Simulation summary

r2SCAN run on Al5PtCo4 (P4/mmm), biaxially strained by +1.6% in the (001) plane, cell otherwise fixed finished: DOS near E_F (about ±0.2 eV) = 0.351 states/eV per atom, half-trace of the in-plane stress tensor (compression negative) = 6.768 GPa
r2SCAN+rVV10 run on PdFeS2 (P-6m2), at the lattice parameters of VPdS2 finished: DOS near E_F (about ±0.2 eV) = 0.573 states/eV per atom, ⟨v_F⟩ = 3.827 10⁵ m/s, electron spin polarization in an energy window around E_F = 26.01 %, maximum site-projected spin moment = 2.567 Bohr magnetons